With ωB97M-V/SMD//B3LYP-D4 with no outer waters, we obtain for [Cd(HO₂)₃(H₂O)₂]⁻ in aqueous solution (distorted trigonal bipyramidal, singlet, ligand bound by 3 O, protonated at O ×3; ligand, in any protonation state: peroxide) a lowest Wiberg bond order from Cd to the ligand's O of 0.17, a highest Wiberg bond order from Cd to the ligand's O of 0.19, a minimum cadmium–water Wiberg bond index of 0.07 and a max. WBI(Cd–OH2) of 0.08.